Calculated properties

formula, case, functional, remark, d(Sc–N) at the transition state for the bond being cleaved [Å], "q_ads(TS), net Bader charge [e]", zero-point energy correction to the forward activation energy [eV]
reaction Sc(Me-amd)3* → Sc(Me-amd)2* + Me-amd* on Al/Sc-terminated Al3Sc(111) precovered with 3.4 C2H5 per nm², "2.03 nm² cell, Me-amd: N,N'-dimethylacetamidinate", rev-vdW-DF2, the saddle has no imaginary mode on a rigid slab, 2.67, -0.68, 0.02